DFT results

Task: estimate the sX-LDA result for PbGeTe₄ in I422, No. 97 (remark: doubtful: it includes the strain energy of another functional's geometry).
Answer: energy of mixing ΔE_mix (reference states: PbTe₂ and GeTe₂, both in space group I4/mcm) 33.05 meV per atom

Q: What does r²SCAN+SOC give for Y3Se2SF3 in R32?
A: The computed lowest direct bandgap is 1.894 eV.

Q: What does HISS+SOC give for CaGeSeO₆ in P312, No. 149?
A: The effective mass of electrons is 0.57 m0.

Task: estimate the r²SCAN result for RbPdO₆Br in P312, No. 149.
Answer: heat of formation -0.32 eV atom⁻¹

Task: estimate the r²SCAN result for KLaSSe in R3m, No. 160.
Answer: harmonic mean of the directional hole effective masses 0.800 m0

Task: estimate the optB86b-vdW result for AgAl2B6 in P6/mmm.
Answer: average volume per atom 9.2 Å³ per atom

Task: estimate the BLYP result for Au₂Al in Fm3̄m, No. 225.
Answer: average volume per atom 20.4 Å³ per atom

Q: What does MACE-MPA-0 (machine-learned potential) give for Au₂CuAgIn₈ in I4/mmm, No. 139?
A: The average volume per atom is 24.3 Å³ per atom.

Q: What does MACE-MPA-0 (machine-learned potential) give for V₄Mo₃ in R3̄m, No. 166?
A: The K_0 is 256 GPa.

Task: estimate the PBEsol result for RuMo₃CN in Imm2, No. 44 (fixed TiMo₃CN cell).
Answer: average DOS within approximately ±0.2 eV of the Fermi level 0.559 states/eV per atom, free-carrier plasma energy averaged over all directions 3.652 eV and product of resistivity and electron mean free path, averaged over directions 13.04 10⁻¹⁶ Ω m²

Q: What does PBEsol give for Li2Ba2ZrSe5 in C2/m?
A: The harmonic mean of the directional hole effective masses is 0.480 m0, the G_Hill is 21.48 GPa, the Hill-averaged Young's modulus is 54.31 GPa, the maximum zone-centre vibrational frequency of the computational cell is 409.5 cm⁻¹, the isotropic Poisson ratio (VRH) is 0.264 and the polycrystalline P-wave velocity is 3.641 km/s.

Task: estimate the MACE-MPA-0 (machine-learned potential) result for Mg₂SiGeAs₄ in I4̄, No. 82.
Answer: C44 33.91 GPa, isotropic Poisson ratio (VRH) 0.338, polycrystalline P-wave velocity 4.900 km/s, v_t (polycrystal) 2.426 km/s and θ_D from elastic constants 278.1 K

Task: estimate the HSE06 result for Cu₂Ge₄SbAs₅ in Cm, No. 8.
Answer: average volume per atom 23.0 Å³ per atom

Task: estimate the HISS result for IrAgCuAl in F-43m.
Answer: computed energy gap 0.00 eV

Task: estimate the rev-vdW-DF2 result for Sc₃Pd₂Ga in P4/mmm, No. 123 (remark: doubtful: the average over energy may be far from the value at the Fermi level itself, and can even change the other way).
Answer: average DOS within approximately ±0.2 eV of the Fermi level 0.673 states/eV per atom

Q: What does r²SCAN+SOC give for CdCN₂ in R3̄m, No. 166?
A: The average DOS within approximately ±0.2 eV of the Fermi level is 0.135 states/eV per atom.